Calculated properties

PET-OMat-S (machine-learned potential) gives YSc2N3 [#15] a Hill shear modulus of 133.3 GPa, an aggregate Young's modulus Y (VRH) of 318.4 GPa, a highest phonon frequency at q = 0 for the cell used in the calculation of 609.1 cm⁻¹ and an energy relative to the ordered Immm structure of -0.360 meV per atom.
GGA-PBE predicts that rock-salt KCl [Fm-3m] (at 4 GPa) has a theoretical band gap of 5.7 eV. Experimentally, KCl (rocksalt, Fm-3m) at ambient pressure has a band gap of 8.4 eV.